Simulation summary

Formula & Theory & Remark & Intrinsic activation energy of the surface step, from the adsorbed reactant [eV] \\
\hline
dissociation of Mo(NH)(PF$_3$)$_4$* into Mo(NH)(PF$_3$)$_3$* and PF$_3$* on Mo/N-terminated β-Mo$_2$N(001) & rev-vdW-DF2 & this method missed its lab check; a bond is so stretched that an adsorbate may be little more than its pieces; further bonds break past the saddle; the top lies below the separated reactants or products & -0.01 \\